AgLa3N (Cmcm) by r2SCAN+rVV10 => compression modulus 56 GPa
FeNi4Cu2 (C2/m) by r2SCAN meta-GGA => mean atoms-in-molecules (AIM) charge on Fe 0.50 e, mean atoms-in-molecules (AIM) charge on Ni -0.12 e, mean atoms-in-molecules (AIM) charge on Cu -0.02 e
Al5NiZr (P4/mmm) by r2SCAN meta-GGA => bulk resistivity times mean free path along the axis where the product is largest 30.0 ×10⁻¹⁶ Ω m²
Ag3AuBa (I4mm) by r2SCAN meta-GGA => cell volume per atom 24.5 Å³/atom
EuGd2O4 (Fd-3m) by r2SCAN shifted to the HSE06 gap => α_dir(589 nm) 0.00 per μm, theoretical maximum power conversion efficiency of a 0.5 μm thick solar cell from direct absorption 15.8 %
F5FeSr (Immm) by r2SCAN+U shifted to the HSE06 gap => n(0) 1.46, ε_∞ 2.12, refractive index at 589 nm 1.47, double refraction at long wavelengths 0.036, birefringence value (Δn) at λ = 589 nm 0.040, constringence 48
AuC2Sc4 (Cmcm) by r2SCAN meta-GGA => main component V_zz of the EFG tensor at C 0.45 ×10²¹ V/m², carbon electric field gradient (EFG) asymmetry parameter 0.88
ZrFe4Al8 (I4/mmm) by r2SCAN meta-GGA => number of electrons in occupied 4d states per Zr atom 3.2, band center ε_4d − E_F of occupied Zr states -2.28 eV, number of electrons in occupied 3d states per Fe atom 7.0, band center ε_3d − E_F of occupied Fe states -2.30 eV, number of electrons in occupied 3p states per Al atom 2.3, band center ε_3p − E_F of occupied Al states -3.98 eV